First-principles data

PbGe3STeSe2 (Pm) / LDA (remark: doubtful: it includes the strain energy of another functional's geometry) / mixing energy relative to PbGe3SSe3 and PbGe3STe3 in the Pm structure 2.003 meV/atom